1. K2TaSbO6 in P4/mmm: PBEsol crystal density 6.292 g/cm3, average distance from each atom to its closest neighbor 2.151 Å, unit-cell edge length a 3.984 Å, c 7.931 Å, average Sb-site bond length (6 nearest neighbors) 1.990 Å
2. rhombohedral ruthenium nickel silicide (RuNi₄Si₁₀) in R3̄m, rhombohedral: PBEsol crystal density 5.109 g/cm3, average distance from each atom to its closest neighbor 2.335 Å, unit-cell edge length a 3.824 Å, c 47.49 Å, average Ru-site bond length (8 nearest neighbors) 2.406 Å
3. PbAl2ZrO6 in R32: r²SCAN crystal density 7.122 g/cm3, average distance from each atom to its closest neighbor 1.972 Å, unit-cell edge length a 5.296 Å, c 12.91 Å, average Pb-site bond length (12 nearest neighbors) 2.675 Å
4. rhombohedral In₆GaSbAs₆ in R3m, rhombohedral: r²SCAN crystal density 5.524 g/cm3, average distance from each atom to its closest neighbor 2.619 Å, unit-cell edge length a 4.323 Å, c 74.10 Å, average Sb-site bond length (4 nearest neighbors) 2.697 Å
5. tetragonal ordered ZrGe₀.₅Si₀.₅O₄ in P4̄m2, tetragonal: PBEsol crystal density 2.324 g/cm3, average distance from each atom to its closest neighbor 1.727 Å, unit-cell edge length a 5.917 Å, c 8.390 Å, average Zr-site bond length (4 nearest neighbors) 1.942 Å
6. tetragonal tungsten chromium oxide (W₂CrO₉) in P4/mmm, tetragonal: r²SCAN crystal density 5.855 g/cm3, average distance from each atom to its closest neighbor 1.872 Å, unit-cell edge length a 3.773 Å, c 11.23 Å, average Cr-site bond length (6 nearest neighbors) 1.866 Å
7. NaCl-type AlSb: PBEsol crystal density 5.341 g/cm3, average distance from each atom to its closest neighbor 2.849 Å, unit-cell edge length a 5.698 Å, minimum pair distance r_min around Al sites 2.849 Å; vs observed: AlSb (cubic, F-43m): density = 4.26 g/cm³ (298 K)
8. monoclinic ordered AgTa₀.₅Nb₀.₅O₃ in C2, monoclinic: r²SCAN crystal density 6.114 g/cm3, average distance from each atom to its closest neighbor 1.990 Å, unit-cell edge length a 5.424 Å, lattice parameter b 9.319 Å, c 6.461 Å, conventional unit-cell parameter β 103.1 degrees
9. TiAl3N4 in Pm: PBEsol crystal density 3.517 g/cm3, average distance from each atom to its closest neighbor 1.902 Å, unit-cell edge length a 5.013 Å, lattice parameter b 3.152 Å, c 5.525 Å, conventional unit-cell parameter β 90.53 degrees
10. BaSrZrSnO6 in F-43m, +1.2% biaxial strain in the (001) plane: PBEsol crystal density 6.174 g/cm3, average distance from each atom to its closest neighbor 2.235 Å, distance from oxygen to the closest atom in its first coordination shell 2.040 Å, largest O–ligand distance in the first coordination shell 2.092 Å, strain component in the direction normal to (001) -0.655 %
11. monoclinic Bi₄PO₄I in C2/m, monoclinic: PBE crystal density 8.540 g/cm3, average distance from each atom to its closest neighbor 2.425 Å, unit-cell edge length a 12.96 Å, lattice parameter b 3.907 Å, c 8.367 Å, conventional unit-cell parameter β 103.9 degrees
12. hexagonal CaGa₂ intermetallic in P6/mmm, hexagonal: PBEsol crystal density 4.625 g/cm3, average distance from each atom to its closest neighbor 2.725 Å